{"compound": "PtNiGeSi", "space_group": "P4mm", "method": "PBEsol", "lowest ω_opt(Γ) (< 0 if imaginary) [cm⁻¹]": 126.3}
{"compound": "cubic Co4Mn3Fe", "space_group": "No. 229", "method": "PBEsol", "lowest ω_opt(Γ) (< 0 if imaginary) [cm⁻¹]": 180.1}
{"compound": "rhombohedral BaLa2Co", "space_group": "No. 166", "method": "r²SCAN", "lowest ω_opt(Γ) (< 0 if imaginary) [cm⁻¹]": 16.61}
{"compound": "ScNiLiAl", "space_group": "F-43m", "method": "HSE06", "lowest ω_opt(Γ) (< 0 if imaginary) [cm⁻¹]": 143.8}
{"compound": "wurtzite ZnS", "space_group": "P63mc", "method": "PBEsol", "lowest ω_opt(Γ) (< 0 if imaginary) [cm⁻¹]": 68.77}
{"compound": "BaSrSbBr", "space_group": "R3m", "method": "rev-vdW-DF2", "lowest ω_opt(Γ) (< 0 if imaginary) [cm⁻¹]": 60.62}
{"compound": "Mg4Pt2PdAu", "space_group": "R-3m", "method": "PET-OMat-S (machine-learned potential)", "lowest ω_opt(Γ) (< 0 if imaginary) [cm⁻¹]": 61.88}
{"compound": "Cd5S4Se", "space_group": "I4/m", "method": "PET-OMat-S (machine-learned potential)", "lowest ω_opt(Γ) (< 0 if imaginary) [cm⁻¹]": 56.09}
{"compound": "CH4N2O", "space_group": "P21212", "system": "at 2 GPa", "method": "HSE06+D3(BJ)", "lowest ω_opt(Γ) (< 0 if imaginary) [cm⁻¹]": 95.31}
{"compound": "tetragonal Sc5Ga3", "space_group": "No. 123", "method": "MACE-MPA-0 (machine-learned potential)", "remark": "doubtful: it relaxed to a cell whose proportions differ from the given one's by over 8%", "lowest ω_opt(Γ) (< 0 if imaginary) [cm⁻¹]": 67.04}
{"compound": "FePd5", "space_group": "R32", "method": "PET-OMat-S (machine-learned potential)", "lowest ω_opt(Γ) (< 0 if imaginary) [cm⁻¹]": 75.77}
{"compound": "Rb2SrZn2S4", "space_group": "C2/m", "method": "PBEsol", "lowest ω_opt(Γ) (< 0 if imaginary) [cm⁻¹]": 52.77, "average high-frequency dielectric constant": 4.468, "long-wavelength refractive index n∞ averaged over polarisation directions": 2.114}
{"compound": "monoclinic Cu2ZrTe3", "space_group": "No. 11", "method": "rVV10", "lowest ω_opt(Γ) (< 0 if imaginary) [cm⁻¹]": 36.96}
{"compound": "hexagonal Be2Hf", "space_group": "No. 191", "system": "+0.75% uniaxial strain parallel to [11-20]", "method": "r²SCAN", "lowest ω_opt(Γ) (< 0 if imaginary) [cm⁻¹]": 374.5}
{"compound": "Zr3TaSb2As2", "space_group": "P-6m2", "method": "SevenNet-0 (machine-learned potential)", "lowest ω_opt(Γ) (< 0 if imaginary) [cm⁻¹]": 31.13}
{"compound": "tetragonal ordered Hf0.5Zr0.5O2", "space_group": "No. 115", "system": "-1.2% isotropic strain within the (001) plane", "method": "PBEsol", "lowest ω_opt(Γ) (< 0 if imaginary) [cm⁻¹]": 117.4, "average high-frequency dielectric constant": 5.357, "long-wavelength refractive index n∞ averaged over polarisation directions": 2.315, "birefringence Δn (ne − no)": -0.086}